DFT results

crystal & symmetry & case & functional & remark & energy of substitution [eV] \\
\hline
Co3Si & P63/mmc & Ru_Co defect, 1/18 substitution & PET-OMat-S (machine-learned potential) & - & 0.44 \\
Mg2SiO4 & P-3m1 & Ir_Mg defect (site 1 of 2), 1/12 substitution & MS2 & doubtful: it includes the strain energy of another functional's geometry & 8.63 \\
La2AgCu3 & Fmmm & Pd substituting for Ag, 1 in 6 & DFT (r2SCAN) & - & -1.16 \\
FeSi & Pm-3m & Ge substituting for Si, 1 in 16 & SG4 & - & 1.27 \\